When ZnSe co-doped with 10^17.7 cm⁻³ Na and 10^16 cm⁻³ Be and grown at 1000 °C with an anion share of 0.9 is calculated with HSE (33% exact exchange) with PBEsol spin-orbit shift, the E_A − E_V is 0.0820 eV.
When HfO2: monoclinic HfO2 with 1 Ag, 1 C, 1 O and 1 H added, in charge state +2, structure 80fbe0 is calculated with our DFT code (PBEsol), the E_rel (start = 0) is -0.01 eV.
When OsScSi (space group P4/nmm, tetragonal) is calculated with r2SCAN meta-GGA, the formation energy from the elements is -0.71 eV per atom.
We ran an optimally tuned hybrid with spin-orbit coupling on Ag2S (space group Cmcm, orthorhombic) and found that its calculated band gap E_g is 2.15 eV. In experiments on Ag2S (α), the band gap is 0.9 eV (bulk, approximate).
We ran r2SCAN meta-GGA on interstitial H in Hf2Al5 (space group Cmcm) and found that its binding energy (BE) of one additional H atom is -0.40 eV, its change in cell volume induced by one extra hydrogen atom is 2.4 Å^3 and its change in total cell magnetisation on addition of one hydrogen atom is 0.00 μB.
When Cu2Sr (space group P6/mmm, hexagonal) is calculated with DFT (PBE), the atomic volume is 22.6 Å³ per atom.
We ran DFT (PBEsol) on AgBaPd (space group P6_3/mmc, hexagonal) and found that its atomic volume is 26.4 Å³ per atom.
We ran VASP (PBEsol) on SnSe, doped with 10^19.6 cm⁻³ Na, grown at 700 °C with anion share 1 and 10^0 bar of hydrogen (remark: in holes, at the solubility limit) and found that its doping limit in cm⁻³ (log10) is 20.87.
When Cs2Ga4Ir3Li (space group I4/mmm, tetragonal) is calculated with DFT (PBE), the atomic volume is 27.9 Å³ per atom.
We ran PBE bands corrected to HSE06 with PBE electron-phonon scattering, in an energy-diffusion equation on a 20 µm thick 3C-SiC layer doped at 7 × 10¹⁵ cm⁻³ and found that its electric field for an electron ionisation coefficient of 10⁴ cm⁻¹ is 1.27 MV/cm.
We ran our DFT code (r2SCAN) on GaAs, doped with 10^18.45 cm⁻³ Zn, grown at 720 °C with anion share 0 and 10^−1 bar of hydrogen, annealed at 550 °C and found that its common logarithm of the number of holes per cubic centimeter is 18.45 and its μ − μ_sat is -0.480 eV.
We ran r2SCAN meta-GGA on BaCdO3Zn (space group C2/m, monoclinic) and found that its formation energy from the elements is -1.88 eV per atom.
When a (111)-oriented IrPa surface (space group Cmcm, orthorhombic) is calculated with r2SCAN meta-GGA, the surface energy γ is 1.47 J m-2.
When GaN: the GaN(10−10) surface with 2 Cl and 1 H added, structure e16964 is calculated with our DFT code (PBEsol), the E_rel (start = 0) is -0.54 eV.
When DyFe2Si2 (space group I4/mmm, tetragonal) is calculated with r2SCAN meta-GGA (remark: 4f moments left out), the magnetization M is 1.00 Bohr magnetons per atom.
When a neutral O vacancy in BaTa2V2O11 (space group R-3m) is calculated with r2SCAN meta-GGA, the change in total supercell magnetisation on introducing a vacancy is 0.00 μB.
We ran r2SCAN+rVV10 on half-Heusler HfNiPb and found that its magnetization M is 0.00 Bohr magnetons per atom.
When tetragonal ClOY (space group P4/nmm, tetragonal) is calculated with HSE06 hybrid DFT, the calculated band gap E_g is 6.44 eV.
We ran DFT (PBEsol) on the C-polar (111) surface of zinc-blende SiC with a mixed monolayer (⅓ CN, ⅔ H) under an applied strain of +0.8% (remark: counted from the hydrogen-terminated face) and found that its additional surface stress is 0.0539 N/m.
We ran r2SCAN+rVV10 on K2HoCl5 (space group Pnma) and found that its D_calc is 3.40 g cm⁻³ and its decomposition energy (negative if stable) is -26 meV per atom.
We ran r2SCAN meta-GGA on corundum-type Mg4O9Ta2 and found that its formation energy from the elements is -3.10 eV per atom.
We ran r2SCAN meta-GGA on ClO3SmTi (space group C2/m, monoclinic) and found that its D_calc is 5.01 g cm⁻³ and its decomposition energy (negative if stable) is -8 meV per atom.
When a H_i center in Ni3Sb3Sc2Tb (space group I-4m2, tetragonal) is calculated with r2SCAN meta-GGA (remark: 4f moments left out), the binding energy (BE) of one additional H atom is -0.88 eV, the change in cell volume induced by one extra hydrogen atom is 6.5 Å^3 and the change in total cell magnetisation on addition of one hydrogen atom is 0.94 μB.
We ran r2SCAN meta-GGA on a neutral Va_Al center in AlLiMg2Se4 (space group Pc, monoclinic) and found that its change in total supercell magnetisation on introducing a vacancy is 1 μB.
We ran r2SCAN meta-GGA on Ba2InRh3 (space group R-3m, rhombohedral) and found that its atomic volume is 22.0 Å³ per atom.
When Si: the Si(001) surface with 1 As, 1 P and 4 H added, structure e6de13 is calculated with r2SCAN meta-GGA, the E_rel (start = 0) is -0.83 eV.
We ran DFT (PBE) on the (001) surface of Sr2Pt2Zn (space group Immm) and found that its surface energy γ is 0.58 J m-2.
We ran HSE06+D3 on CsLiO (space group Pnma) and found that its calculated band gap E_g is 3.68 eV.
When O3Se5W2 (space group Cc, monoclinic) is calculated with HSE06 hybrid DFT, the calculated band gap E_g is 2.08 eV.
We ran r2SCAN meta-GGA on BaCo2Al9 (space group P6/mmm) and found that its magnetization M is 0.00 Bohr magnetons per atom.
We ran r2SCAN meta-GGA on GeLuTi2 (space group Cmcm, orthorhombic) and found that its atomic volume is 19.3 Å³ per atom.
We ran r2SCAN+rVV10 on Al2CO (space group Pmc21) and found that its formation energy from the elements is -1.46 eV per atom.